Simulation summary

crystal	symmetry	functional	calculated band gap [eV]
Cs2ThCl8	C2/m	HSE	4.40
MnTiO4	Cccm	HSE	3.25
AuO(OH)	P-1	r²SCAN	1.07
Ca2GaSn	Amm2	r²SCAN	0.00
MgPdSi	P21/c	HSE	0.00
NaGdHgF6	P3	HSE	5.38
SrY2CrN4	Cmcm	HSE	1.04
CaAg2TeSe4	Imma	HSE	0.00
CaPtZn2	Cmcm	r²SCAN	0.00
MgSc6Te8	Fm-3m	HSE	0.00
Sr4GeP4	P42/nmc	HSE	0.98
Cu2MgO4	Imma	HSE	0.00